formula; symmetry; system; theory; result
manganese carbide Mn23C6; No. 225; at 6 GPa; PBEsol+DMFT; "largest lasting magnetic moment of any d shell in the paramagnetic regime 1.110 μB; maximum instantaneous local moment of a d shell 2.290 μB; m*/m_band 1.671"
lithium neptunium sulfide Li3NpS4; No. 15; -; DFT-LDA; total magnetic moment per atom 0.25 Bohr magnetons per atom
La8Pt2Se2TeS3; No. 12; -2.25% biaxial strain in the (100) plane, other dimensions held; HISS; theoretical bandgap energy 0.00 eV
EuIn2; Imma; -; N12; total magnetic moment per atom 2.34 Bohr magnetons per atom